| Formula | Symmetry | System | Method | Remark | Result |
|---|---|---|---|---|---|
| clean Cu(111) surface | - | reaction Hf(NMe2)4 → C8H23HfN4* + H* (by C-H scission; Hf(NMe2)4 = tetrakis(dimethylamido)hafnium) at a full inhibitor layer of pyrrole (bound by pyrrole → C4H4N* + ½ H2; 4.0 per nm²), less one molecule per cell,, A = 1.48 nm², P = 10 Pa | transition-state theory on optB88-vdW//r2SCAN+rVV10 | not checked against measurements; assumes that the H is carried off; with estimated vibrations | log10 of the net rate per site in s⁻¹ at 150 °C, for this reaction in the absence of competing ones -0.3; log10 of the net rate per site in s⁻¹ at 250 °C, for this reaction in the absence of competing ones -1.3; log10 of the net rate per site in s⁻¹ at 350 °C, for this reaction in the absence of competing ones -1.9 |
| the gas-phase dissociation EtSH → CH3CHSH + H | - | parent molecule: ethanethiol | r2SCAN-D4//ωB97X-D3(BJ) | not checked against measurements | D_0 3.71 eV |
| reaction Ru(CH2CHCHCH2)(PhEt)* → Ru(CH2CHCHCH)(PhEt)* + H* on Ru(0001) | - | PhEt: ethylbenzene | rev-vdW-DF2 | this method missed its lab check | barrier height from the adsorbed reactant to the transition state 0.48 eV; apparent activation barrier, referenced to the gas-phase reactant -2.90 eV |
| a free-standing (110) film of 3 cation layers cut from monoclinic (P21/c) ZrO2 | - | bare | r2SCAN+rVV10 | not checked against measurements; the k-mesh can miss a band edge | ionization potential (IP) at the face with the higher vacuum level 5.52 eV; ionisation energy I measured to the lower of the slab's two vacuum levels 5.41 eV; electron affinity (EA) at the higher-vacuum-level face 1.95 eV; electron affinity (E_vac − E_C), lower-E_vac surface 1.84 eV; computed bandgap (counting any surface states) 3.57 eV |
| Ag | Fm-3m | free-standing 4.98 nm thick (111) film, 21 atomic layers | PBEsol on rescaled r2SCAN geometries | this method missed its lab check on elements' work functions | work function 4.65 eV |
| SiCl* + H* → HCl* + Si* on the silicon-terminated (111) surface of NiSi₂ | - | - | r2SCAN+rVV10//rev-vdW-DF2 | not checked against measurements | surface reaction energy ΔE, each adsorbate in its own cell 1.04 eV |
| Al3Sc | Pm-3m | randomly placed Al vacancies, 2.9 per 100 lattice sites, or 4% of the Al sites | DFT (PBEsol) | - | typical spacing from one scandium atom to the closest other scandium atom 4.05 Å; typical nearest-neighbor distance from Sc to Al 2.87 Å; typical spacing from one aluminum atom to the closest other aluminum atom 2.86 Å |
| monoclinic Al₇BN₈ | Cm, No. 8 | Ge(Al) defect, ordered-alloy cell, site 4b, N coordination number 4, mean interatomic distance to these N atoms 1.88 Å | r2SCAN meta-GGA | this charge state isn't settled | closest germanium–nitrogen distance, charge state 0 1.90 Å; magnitude of the Ge displacement from its lattice site for defect charge 0 0.22 Å; closest germanium–nitrogen distance, charge state -1 1.95 Å; magnitude of the Ge displacement from its lattice site for defect charge -1 0.24 Å |
| hydroxylated monoclinic HfO2(-111), with 2.3 terminal OH, 2.3 bridging OH and 2.3 H2O per nm² | - | band of the wag of OH2 bonded to Hf (mixed with the rock of OH2 bonded to Hf; bend of OH bonded to two Hf; the lower in wavenumber of 2 such; one mode per cell), 1.3 nm² cell | DFT (PBEsol) | not checked against measurements | surface-normal component of the infrared intensity per cell 89 km/mol |
| gaseous SeI2⁻ | - | doublet, anion of: selenium diiodide | ωB97X-D3(BJ) | - | Hirshfeld charge on Se -0.23 e; Hirshfeld (stockholder) charge of each I atom -0.38 e; Hirshfeld spin population on the Se atom 0.56; unpaired spin population on each iodine from Hirshfeld analysis 0.22 |
| B20 PtAl | P2₁3, No. 198 | - | RPBE + Boltzmann transport | the same calculation in r2SCAN missed its lab check | phonon-limited electrical resistivity at 295 K 24.9 μΩ cm; phonon-limited electrical resistivity at 373 K 31.3 μΩ cm; phonon-limited electrical resistivity at 673 K 54.2 μΩ cm |
| OH-terminated SiO₂(101) (α-cristobalite, single silanols, 4.9 OH nm⁻²) | - | etch step (*O)3Si(CH3) + H2O(g) → (*O)3Si(OH) + CH4(g) (H2O replacing CH3), 1.63 nm² supercell | transition-state theory on HSE06-D3(BJ)//r2SCAN+rVV10 | r2SCAN+rVV10 missed its lab check on barriers | log₁₀[r(1 Torr, 250 °C)/s⁻¹] for reaction from the gas phase (r per free site) -14.5; log₁₀[r(1 Torr, 600 °C)/s⁻¹] for reaction from the gas phase (r per free site) -7.9; log10(k/s⁻¹) for barrier crossing from the adsorbed state at 25 °C -26.9; log10(k/s⁻¹) for barrier crossing from the adsorbed state at 250 °C -10.1; log10(k/s⁻¹) for barrier crossing from the adsorbed state at 600 °C -1.2 |
| SiH3(NMe2) adsorbed on W(110), with half a layer of O in threefold hollows (2×1) | - | molecular adsorption, coverage 0.88 nm⁻² | r2SCAN+rVV10 | partly dissociated, with a bond stretched by over 18%; at best metastable, as a reacted form is lower in r2SCAN+rVV10 | surface deformation energy 0.56 eV; E_def(adsorbate) 1.72 eV; E_int between the deformed adsorbate and surface -3.94 eV; E_ads,nl (nonlocal dispersion part of the adsorption energy) -0.58 eV |
| HBr adsorbed on fluorinated rutile SnO2(110), with 4.7 terminal F and 4.7 bridging F per nm² | - | coverage 0.78 per nm², intact | r2SCAN+rVV10 | - | net Bader charge of the adsorbate 0.07 e; adsorption-induced change in vacuum level, ΔE_vac -0.07 eV |
| SiCl₂F₂(ads) → SiCl₂F(ads) + F(ads) on Si-terminated NbSi₂(101̄2) | - | - | RPBE//rev-vdW-DF2 | the reactant is unbound in this method, so this means little | barrier height from the adsorbed reactant to the transition state 1.07 eV |
| one Mo atom on free-standing monolayer 1H-MoSe2 with one Mo vacancy | - | - | rev-vdW-DF2 on r2SCAN+rVV10 geometries | the same calculation in r2SCAN+rVV10 missed its lab check | maximum binding energy over all sites, relative to the free atom (positive = bound) 12.64 eV; E_TS − E_free atom for penetration through the sheet -4.72 eV; ΔE_min (ref. adatom on pristine sheet) -11.52 eV; energy at the top of the pass-through path measured from the adatom state on the pristine monolayer -3.60 eV |